Simulation summary

[DFT-PBEsol] (211) twin boundary in m-HfO₂ (remark: from thin grains and few k-points, so it can be tenths of an eV off; the two grains' band edges are offset, which narrows the gap; may depend on the cell's size): highest occupied level relative to the bulk valence band maximum = 0.17 eV, lowest empty level relative to the bulk conduction band minimum = 0.14 eV
[DFT-r2SCAN] Σ19 (331)[1-10] symmetric tilt grain boundary in diamond-cubic C (remark: from thin grains and few k-points, so it can be tenths of an eV off): highest occupied level relative to the bulk valence band maximum = -0.14 eV, lowest empty level relative to the bulk conduction band minimum = -0.47 eV